Calculated properties

Q: What does HSE06 on r2SCAN geometries give for an O atom (bonded to 2 Ga and 1 Zn; 3.39 Å from the defect) at an O vacancy (charge +2; the missing O was bonded to 2 Ga and 1 Zn; nearest metals Zn at 2.5 Å, Ga at 2.9 Å, Ga at 2.9 Å, Zn at 2.9 Å and Ga at 3.1 Å) in non-crystalline Ga-Zn oxide of metal composition Ga:Zn = 1:1 (remark: such values missed their lab check; a learned potential made the glass; includes a lasting rearrangement of the glass)?
A: The ¹⁷O C_Q is 5.99 MHz.

Q: What does ωB97M-V/SMD//B3LYP-D4 give for Ge–Ge bond breaking in Ge(OGeH3)(GeH3)2–GeH3 by OH⁻ in aqueous medium, a molecular model of germanium covered by its native oxide (3 additional explicit water molecules, 1 M etchant, direct pathway without adduct formation) (remark: this method missed its lab check; the change with temperature is unreliable; ωB97M-V's barriers for Ge and SiGe are far above those from measured etch rates)?
A: The ΔG‡ at 80 °C (maximum rise in G from the reactants or any prior minimum) is 93.6 kJ/mol and the base-10 logarithm of the per-bond Eyring rate in s⁻¹ at 80 °C and an etchant concentration of 1 mol L⁻¹ is -1.0.

Q: What does r²SCAN give for diffusion of Sc along the (10-11)[1-210] symmetric tilt GB in hcp Ru (remark: this method missed its lab check)?
A: The energy barrier for migration along [1-210] of the pair formed by Sc on a Ru site and a Ru vacancy is 2.08 eV and the energy barrier for migration along [10-1-2] of the pair formed by Sc on a Ru site and a Ru vacancy is 2.93 eV.

Q: What does rev-vdW-DF2 give for CH3NC(CH3)NCH2 adsorbed on Al/Ru-terminated RuAl(110)?
A: The change in zero-point vibrational energy (ZPVE) upon adsorption is 0.01 eV, the total net Bader charge summed over the adsorbate atoms is -0.86 e, the ΔΦ upon adsorption (1 adsorbate per 1.01 nm²) is -1.22 eV and the highest unscaled harmonic adsorbate frequency ω_max is 3067 1/cm.

Task: estimate the HSE result for Ba on Bi's site in rhombohedral Bi2Te3 (R-3m) (remark: spin-orbit coupling matters here, and is left out; a charge may not be stable; this method missed its lab check).
Answer: (1-/1+) CTL above the VBM 0.03 eV and (1-/1+) CTL below the CBM 0.83 eV

Q: What does HSE06 + transition-state theory with r2SCAN prefactors give for H interstitial in an amorphous Ga-Zn mixed oxide (Ga:Zn = 1:2 by moles of metal) (156-atom supercell, sample 3) (remark: a learned potential made the glass; the activation energy is too high, to judge by measurements)?
A: The common logarithm of the pre-exponential diffusion constant D₀ in cm² s⁻¹, charge state +1, 100 to 400 °C is -1.3.

Task: estimate the ωB97M-V/SMD//B3LYP-D4 with 12 explicit outer waters and a learned potential's vibrations result for the aqueous conversion of [VO(C2H6O7P2)(H2O)3] (octahedral, doublet, ligand bound by 2 phosphoryl O, protonated at alcohol O and phosphoryl O ×2) to [VO(C2H6O7P2)(H2O)2] (octahedral, doublet, ligand bound by 1 alcohol OH and 2 phosphoryl O, protonated at coordinated alcohol O and phosphoryl O ×2) (balanced by liquid water; ligand, in any protonation state: 1-hydroxyethane-1,1-diphosphonate) (remark: not checked against measurements; unsure by about 10 kJ/mol).
Answer: ΔG⦵ at 25 °C 2.0 kJ/mol

Q: What does HISS give for Ag replacing Sn in cassiterite (SnO2) (total magnetic moment 0 μB for q = +1 and 1 μB for q = 0) (remark: a lower electronic state was found; such values missed their lab check)?
A: The free-to-bound emission linewidth at 0 K (electron capture in charge state +1) is 0.53 eV.

Q: What does PBEsol ΔSCF on r2SCAN+rVV10 geometries give for a C atom (in C5HF6O2; bonded to 3 F and C; C-F 1.33 to 1.34 Å, C-C 1.54 Å) of reacted hexafluoroacetylacetone (enol) (split into C5HF6O2 (on Hf) and H (on O)) on fluorinated m-HfO2(001) with 7.6 bridging F/nm² (surface coverage 0.95 nm⁻²) (remark: not checked against measurements; one of several forms of this termination; the surface is metastable, as it has a lower form; other products may be lower)?
A: The C 1s BE shift relative to the C site in gaseous H(hfac) with bonds to 3 F and C and heavy-atom neighbors at 1.32, 1.34, 1.35 and 1.54 Å is -0.78 eV.

Task: estimate the LAK + Landauer transport result for Zn impurity at the Σ19 (331)/[1-10] symmetric tilt boundary of fcc Cu (dopant on Cu site, 3.59 dopant atoms/nm²) (remark: the same calculation in r2SCAN missed its lab check on pure metals' clean boundaries; may not be converged).
Answer: RA_doped − RA_clean 0.024 fΩ m², RA 0.288 fΩ m², mean electron reflectance 24.9 % and G/A (Landauer) 0.8670 ×10¹⁵ S/m²

Task: estimate the PBEsol ΔSCF on r2SCAN geometries result for Mg on Ga's site next to interstitial Li in zinc-blende GaAs (F-43m) (charge 0, atom: Mg with 4 As at 2.52 to 2.60 Å and 1 Li at 2.89 Å, part of the defect) (remark: such values missed their lab check, which had only other elements; one k-point can split like atoms by about 0.3 eV; the frozen core may make Mg's shifts 10 to 20% too large).
Answer: Mg 2p core-level shift with respect to Mg_Ga in the -1 charge state 0.34 eV

Task: estimate the RPBE on rescaled rev-vdW-DF2 geometries result for O diffusion away from the bulk at the Si-terminated PtSi(011) surface (b < a < c setting, 1.3 O/nm², from the most stable site 2.37–4.73 Å deep to the most stable site within 2.37 Å of the surface) (remark: not checked against measurements).
Answer: overall activation energy (no ZPE) 0.77 eV